Computed values

Crystal  Case  Theory  Remark  NQCC C_Q for ¹⁷O [MHz]
amorphous InGaZnO4 of low density (5.53 g/cm³)  O atom (bonded to 3 In; to 3 In and 1 Zn without the defect; 2.70 Å from the defect) at an O vacancy (charge +2; the missing O was bonded to 3 In and 1 Zn; nearest metals In at 2.2 Å, In at 2.4 Å, In at 2.8 Å, In at 3.3 Å and Zn at 3.5 Å)  LAK on r²SCAN geometries  such values missed their lab check; a learned potential made the glass; includes a lasting rearrangement of the glass  5.03